* A15 Nb3Sn (space group Pm-3n), neutral Nb-on-Sn antisite, 32-atom cell, Sn-rich: PET-MAD-S 1.6 (machine-learned potential) formation energy E$_f$ 1.29 eV
* Co2NiSi6 (space group P-3m1), neutral Ni vacancy, 36-atom cell, from the pure elements: PBE formation energy E$_f$ 2.46 eV
* half-Heusler YNiBi (space group F$\bar{4}$3m, No. 216), neutral point defect B$_{\mathrm{i}}$, 24-atom supercell, referenced to the pure elements: PBE (remark: doubtful: it includes the strain energy of another functional's geometry) formation energy E$_f$ 3.49 eV
* Mo3WS5Se3 (space group P3m1), neutral Se vacancy (site 2 of 3), 36-atom cell, from the pure elements: LDA (remark: doubtful: it includes the strain energy of another functional's geometry) formation energy E$_f$ 2.91 eV
* Ga$_3$Al$_2$Sb$_5$ (space group Cm, No. 8), neutral point defect V$_{\mathrm{Sb}}$ (site 3 of 5), 30-atom supercell, referenced to the pure elements: LAK (remark: doubtful: it includes the strain energy of another functional's geometry) formation energy E$_f$ 3.33 eV
* Mg2AgCuSb2 (space group R3m), neutral Sb-on-Ag antisite, 24-atom cell, from the pure elements: PET-OMat-S (machine-learned potential) formation energy E$_f$ 1.90 eV
* AlAs (space group I$\bar{4}$m2, No. 119), neutral point defect Cu$_{\mathrm{i}}$, As-rich chemical potentials, 32 atoms per supercell, biaxial ε$_∥$ = +1.5% in (001): PW91 (remark: doubtful: it includes the strain energy of another functional's geometry) formation energy E$_f$ 2.03 eV
* B$_6$P (space group R$\bar{3}$m, No. 166), neutral point defect V$_{\mathrm{B}}$ (next to 5 B and 1 P), 28-atom host supercell, P-rich regime: SevenNet-l3i5 (machine-learned potential) formation energy E$_f$ 2.77 eV